Calculated properties

Formula	Space group	Case	Theory	Remark	Result
4H-carborundum	P6_3mc	N_{C}–P_{Si}, 4H polytype, charge 0, on the C site with 4 Si at 1.88 to 1.90 Å and the Si site with 4 C at 1.88 to 1.89 Å, atom: P with 3 C at 1.80 to 1.81 Å and 3 Si at 2.50 to 2.52 Å, part of the defect	PBEsol ΔSCF on r²SCAN geometries	such values missed their lab check, which had only other elements	core-level P 2p binding-energy shift (relative to P on Si's site at charge +1) -2.00 eV
zinc-blende indium monophosphide	-	H_{i}, charge +1, atom: P with 1 H at 1.42 Å and 3 In at 2.58 Å, 1.4 Å from the defect	r²SCAN ΔSCF	such values missed their lab check, which had only other elements; one k-point can split like atoms by about 0.3 eV	core-level P 2p binding-energy shift (relative to the perfect crystal) 1.01 eV; initial-state part of the P 2p shift (relative to the perfect crystal) 0.76 eV; final-state (screening) part of the P 2p shift (relative to the perfect crystal) 0.25 eV
α-germanium	-	Al_{Ge}–P_{Ge}, at the measured lattice, charge 0, atom: P with 3 Ge at 2.40 to 2.41 Å and 1 Al at 2.41 Å, part of the defect	HSE06 ΔSCF on r²SCAN geometries	such values missed their lab check, which had only other elements; one k-point can split like atoms by about 0.3 eV	core-level P 2p binding-energy shift (relative to P on Ge's site at charge +1) -0.53 eV
α-quartz SiO2	P3221	Hf on Si's site next to P on Si's site, charge +1, atom: P with 4 O at 1.51 to 1.54 Å, part of the defect	HSE06 ΔSCF on r²SCAN geometries	such values missed their lab check, which had only other elements	core-level P 2p binding-energy shift (relative to P on Si's site at charge +1) -0.38 eV